crystal; case; method; remark; specific resistance of one spin channel alone (spin up) [fΩ m²]; specific resistance of one spin channel alone (spin down) [fΩ m²]
Co at the Σ5 CSL twist boundary on the (001) plane of fcc Rh; taking the place of rhodium atoms, 2.77 solute atoms per square nanometre; r²SCAN + Landauer transport; "this method missed its lab check on pure metals' clean boundaries; what a magnetic solute adds depends strongly on the functional; may not be converged"; 1.03; 0.891
Co at the Σ11 (113) symmetric tilt boundary about [1-10] in fcc Ir; taking the place of iridium atoms, 2.72 solute atoms per square nanometre; PBEsol + Landauer transport; "the same calculation in r2SCAN missed its lab check on pure metals' clean boundaries; the functionals differ widely on the added resistance; what a magnetic solute adds depends strongly on the functional; may not be converged"; 0.717; 0.602
Mo/Mo via interface, bcc (110) on both sides, with 35.6 O atoms/nm² at the interface; layers listed bottom to top, close-packed directions aligned; r²SCAN + Landauer transport; "this method missed its lab check on sharp joins of pure metals; an idealized interface; a lower structure may exist"; 24.2; 47.8
(11-25)[1-100] symmetric tilt grain boundary of hcp Ti; -; r²SCAN + Landauer transport; "this method missed its lab check; a lower structure may exist; may depend on the cell's size; its magnetic state is unsure"; 8.22; 7.48
the C11b MoSi2(110) / 2.8 F atoms per nm² / C11b MoSi2(110) junction; listed from the bottom up, close-packed rows parallel; r²SCAN + Landauer transport; "this method missed its lab check on sharp joins of pure metals; an idealized interface; sensitive to the cell, as the crystal has few channels"; 88.4; 219
Co on the Al site at the (101)[010] symmetric tilt grain boundary of θ-CuAl2; GB solute coverage = 4.34 atoms nm⁻²; LDA + Landauer transport; "the same calculation in r2SCAN missed its lab check on pure metals' clean boundaries; a lower structure of the clean boundary exists; what a magnetic solute adds depends strongly on the functional; the functionals differ on the solute's moment; may not be converged; its magnetic state is unsure"; 1.75; 1.75
Co in the Σ = 5 (310) symmetric tilt boundary of fcc Cu, tilt axis [001]; taking the place of copper atoms, 2.47 solute atoms per square nanometre; PBEsol + Landauer transport; "the same calculation in r2SCAN missed its lab check on pure metals' clean boundaries; the functionals differ widely on the added resistance; what a magnetic solute adds depends strongly on the functional; may not be converged"; 0.326; 1.11
the Σ27 (115)[1-10] symmetric tilt grain boundary in CsCl-type RuAl; -; LDA + Landauer transport; "the same calculation in r2SCAN missed its lab check on pure metals' clean boundaries; its magnetic state is unsure"; 1.40; 1.40
Co at the (10-13)[1-210] symmetric tilt grain boundary in hcp Ru; taking the place of ruthenium atoms, 2.25 solute atoms per square nanometre; r²SCAN + Landauer transport; "this method missed its lab check on pure metals' clean boundaries; the functionals differ widely on the added resistance; what a magnetic solute adds depends strongly on the functional; the functionals differ on the solute's moment; may not be converged"; 0.779; 0.654
cobalt at a Σ7 (321)[-111] symmetrical tilt grain boundary in body-centered cubic tungsten; taking the place of tungsten atoms, 1.06 solute atoms per square nanometre; PBEsol + Landauer transport; "the same calculation in r2SCAN missed its lab check on pure metals' clean boundaries; what a magnetic solute adds depends strongly on the functional; the functionals differ on the solute's moment; may not be converged; its magnetic state is unsure"; 2.31; 2.31
bcc Mo(110) / about 7 Å of melt-quenched MoO2 / bcc W(110) junction; the lowest in energy of 3 small samples, listed from the bottom up, strained by up to 0.3%, close-packed rows parallel; LDA + Landauer transport; "the same calculation in r2SCAN missed its lab check on sharp joins of pure metals; a learned potential made the glass; the film has reacted with the leads; its magnetic state is unsure"; 11.4; 11.5
Mn substituting for Al at the Σ3 (111)[1-10] symmetric tilt grain boundary in CsCl-type NiAl; 1.76 solute atoms per nm²; r²SCAN + Landauer transport; "this method missed its lab check on pure metals' clean boundaries; what a magnetic solute adds depends strongly on the functional; may not be converged"; 1.45; 1.84
fcc Cu(001) / Ru-terminated CsCl-type RuAl(001) junction; layers listed bottom to top, 13:10 commensurate supercell, up to 1.7% strain, close-packed directions misaligned by 15° between successive crystals; PBEsol + Landauer transport; "the same calculation in r2SCAN missed its lab check on sharp joins of pure metals; an idealized interface; its magnetic state is unsure; a layer is distorted or partly rebuilt; a lower structure may exist"; 2.14; 2.14
boundary in a bicrystal of WC-type TaN twinned on (33-62); -; LDA + Landauer transport; "the same calculation in r2SCAN missed its lab check on pure metals' clean boundaries; sensitive to the cell, as the crystal has few channels; its magnetic state is unsure"; 82.4; 82.4
the Σ13 (320) twin boundary in B20 CoSi; -; LDA + Landauer transport; "the same calculation in r2SCAN missed its lab check on pure metals' clean boundaries; sensitive to the cell, as the crystal has few channels; its magnetic state is unsure"; 90.7; 90.7
CsCl-type RuAl(110) / one sheet of h-BN / CsCl-type RuAl(110) junction; stack given bottom to top, 5:12:5 coincidence cells, strain up to 1.4%, sequential in-plane rotations 5° then 5° of the close-packed rows relative to the layer below, sheet referenced to its zigzag rows; PBEsol + Landauer transport; "the same calculation in r2SCAN missed its lab check on sharp joins of pure metals; an idealized interface; a layer is distorted or partly rebuilt; its magnetic state is unsure"; 10.2; 10.2